DFT results

1. spinel CdLu₂Se₄(111) surface: r2SCAN+rVV10 E_surf 0.8 J/m^2
2. Al₅Rh₃NiO(001) surface (P-4m2, tetragonal), non-spin-polarized: r²SCAN E_surf 0.7 J/m^2
3. BiY₃O₇(001) surface (Cmcm, orthorhombic): r²SCAN E_surf 1.1 J/m^2
4. SnMgLi₂Se₄(001) surface (I-42m, tetragonal): r2SCAN+rVV10 E_surf 0.5 J/m^2
5. CaLa2ZrO6 (P21/c), (112) surface: r²SCAN E_surf 1.1 J/m^2
6. RuNiSb₆(100) surface (Pn-3, cubic), non-spin-polarized: r²SCAN E_surf 0.8 J/m^2
7. BeAl2C2 (P-4m2), (201) surface: r²SCAN E_surf 1.9 J/m^2
8. Sc7Pd39BeAlSn8 (Imm2), (101) surface: r²SCAN E_surf 1.5 J/m^2